Within r2SCAN with spin–orbit coupling, Rb2Ga2Se3 [C2/m] is found to have a valence-band spin splitting of 0.00 meV, a valence-band linear Rashba/Dresselhaus spin-splitting coefficient of 0.00 eV Å, a spin-splitting energy ΔE (CB) of 0.00 meV and a spin-splitting parameter α of the conduction band of 0.00 eV Å.

CsU2S4 [P2/m] was studied in r2SCAN+rVV10, where its μ0M equals 0.25 T and its spin polarization of the density of states at the Fermi level equals 100 %.

Within r2SCAN+rVV10, BaLaGaS4 [P21/m] is found to have a Vzz at the Ba nucleus of -5.75 ×10²¹ V/m², an asymmetry parameter of the electric field gradient at Ba of 0.49, a magnitude of CQ(Ba) of 32.8 MHz, a highest NQR transition frequency for Ba of 17.1 MHz, a Vzz at the La nucleus of -10.1 ×10²¹ V/m² and an asymmetry parameter of the electric field gradient at La of 0.96.

Sb4AsTe7 [P-3m1] was studied in r2SCAN+rVV10, where its Sb 5s electron count per atom (filled states) equals 1.9, its centroid of the occupied Sb 5s PDOS (EF = 0) equals -9.56 eV, its Sb 5p electron count per atom (filled states) equals 2.8, its centroid of the occupied Sb 5p PDOS (EF = 0) equals -4.40 eV, its As 4s electron count per atom (filled states) equals 1.9 and its centroid of the occupied As 4s PDOS (EF = 0) equals -11.17 eV.

Within r2SCAN+rVV10, GdTeAt [Pmmn] is found to have a highest spin moment in any atom-centred sphere of 7.03 μ_B.

AgFeP2O7 [P21/c] was studied in r2SCAN+U, where its G equals 43.2 GPa, its modulus of elasticity equals 112 GPa, its Poisson's ratio equals 0.30, its ρ equals 4.26 g/cm^3, its bulk modulus of elasticity equals 89.2 GPa and its universal elastic anisotropy index equals 0.69.

Zr2GaTe [Cmcm] was studied in r2SCAN+rVV10, where its product of resistivity and electron mean free path along the least favourable axis equals 51.7 ×10⁻¹⁶ Ω m².

Ti2CuZn6 [Cmmm] was studied in r2SCAN meta-GGA, where its K0 equals 106 GPa.

Within r2SCAN meta-GGA, MgZr3Tc2 [P4/mmm] is found to have a position of the reflectivity dip of 520 nm and a R at the reflectance dip of 50 %.

Within r2SCAN+rVV10, HgIn2Te2Se2 [P1] is found to have a cell volume per atom of 31.9 A^3/atom.

CsAgZrSe2S [P21/m] was studied in r2SCAN+rVV10, where its Zr–S nearest-neighbor distance equals 2.50 Å, its Ag–S nearest-neighbor distance equals 2.59 Å, its Ag–Se nearest-neighbor distance equals 2.60 Å, its Zr–Se nearest-neighbor distance equals 2.74 Å and its Cs–S nearest-neighbor distance equals 3.53 Å.

LiPaZrSe4 [Imma] was studied in r2SCAN+rVV10, where its Vzz at the Li nucleus equals -0.04 ×10²¹ V/m², its asymmetry parameter of the electric field gradient at Li equals 0.81, its magnitude of CQ(Li) equals 0.039 MHz, its highest NQR transition frequency for Li equals 0.022 MHz, its Vzz at the Zr nucleus equals 3.08 ×10²¹ V/m² and its asymmetry parameter of the electric field gradient at Zr equals 0.04.

Within r2SCAN+U, LiPuO2 [P21/c] is found to have a magnitude of ms(Pu) with SOC of 4.15 μ_B.

Y2Ni3CuGa4 [P-4m2] was studied in r2SCAN meta-GGA, where its Vzz at the Y nucleus equals 3.50 ×10²¹ V/m², its asymmetry parameter of the electric field gradient at Y equals 0.20, its Vzz at the Cu nucleus equals 1.95 ×10²¹ V/m², its asymmetry parameter of the electric field gradient at Cu equals 0.00, its magnitude of CQ(Cu) equals 10.4 MHz and its highest NQR transition frequency for Cu equals 5.18 MHz.

Zr3RhPtAuZn3 [P-6] was studied in r2SCAN meta-GGA, where its R(450 nm) equals 54 %, its R(550 nm) equals 58 %, its R(633 nm) equals 57 % and its R(650 nm) equals 56 %.

Within r2SCAN meta-GGA, CaMg4 [I4/m] is found to have an imaginary part of the dielectric constant due to interband transitions at 3 eV of 4.2 and an imaginary part of the dielectric constant due to interband transitions at 5 eV of 1.3.

Ca3YZr2N6 [C2/m] was studied in r2SCAN meta-GGA, where its heat of formation equals -1.59 eV atom⁻¹.

alluaudite-type NaCo3(HPO4)2(PO4) was studied in r2SCAN+U, where its net magnetization equals 0.00 Bohr magnetons per atom.

Within r2SCAN meta-GGA, La7IrPt4 [Cm] is found to have a K0 of 58 GPa.

Within r2SCAN meta-GGA, ZrNiAl3 [P21/m] is found to have an avg. Bader vol. (Zr) of 16.9 Å^3, an avg. Bader vol. (Ni) of 26.3 Å^3 and an avg. Bader vol. (Al) of 12.0 Å^3.

LaPuNBr3 [C2/m] was studied in r2SCAN+rVV10, where its net magnetization equals 0.00 Bohr magnetons per atom.

Fe5Pt [Cmmm] was studied in r2SCAN meta-GGA, where its K0 equals 195 GPa.

Within r2SCAN+rVV10, K2MgGeTe4 [I-42m] is found to have a Vzz at the Te nucleus of 54.3 ×10²¹ V/m² and an asymmetry parameter of the electric field gradient at Te of 0.28.

Within r2SCAN meta-GGA, LaRhN [P42/mmc] is found to have an average La Bader charge of 1.71 e, an average Rh Bader charge of -0.31 e and an average N Bader charge of -1.40 e.